{"compound": "rhombohedral Ca2IrB", "space_group": "R3m, rhombohedral", "system": "Mössbauer hyperfine parameters of 193Ir", "method": "r2SCAN+rVV10", "quadrupole splitting (Ir) [mm/s]": -0.34, "field gradient Vzz (Ir) [×10²¹ V/m²]": -2.23, "field gradient's asymmetry (Ir)": 0.00}
{"compound": "monoclinic MgIrBr6", "space_group": "C2/m, monoclinic", "method": "r2SCAN+rVV10", "sizes of spin moments (with spin-orbit coupling, Ir) [μB]": 0.11}